- 4H-SiC (space group P63mc), C on Si's site next to Ti on Si's site, 4H polytype, charge -1, spin 1/2, on the quasi-cubic site of Si and the quasi-cubic site of Si, about C1 symmetry, nucleus: Si with 4 C at 1.83 to 1.90 Å, 3.16 Å from the atom with the most spin: PBEsol on HSE06 geometries ∫(ρ↑ − ρ↓) dV over the atom's Voronoi cell 0.016 electrons
- hafnon (HfO4Si), hydrogen–phosphorus complex (H_{i}–P_{Si}), charge -1, spin 1/2, about C1 symmetry, nucleus: O with 1 Si at 1.63 Å and 2 Hf at 2.12 to 2.27 Å, 3.17 Å from the atom with the most spin: r2SCAN on HSE06 geometries (remark: this charge is never the stable one) ∫(ρ↑ − ρ↓) dV over the atom's Voronoi cell 0.030 electrons